Task: estimate the RPBE//rev-vdW-DF2 result for the reaction CH3C(CH)(CH3)NH2* + O* → CH3C(C)(CH3)NH2* + OH* on Mo(110) (remark: not checked against measurements).
Answer: reaction energy with each species adsorbed separately 0.57 eV

Q: What does r2SCAN+rVV10//rev-vdW-DF2 give for cyclo[CH$_{2}$CH$_{2}$CH$_{2}$CHCHCH]* → chd* + H* on Ru(10-15) (chd: 1,3-cyclohexadiene) (remark: not checked against measurements)?
A: The reaction energy with each species adsorbed separately is -0.55 eV.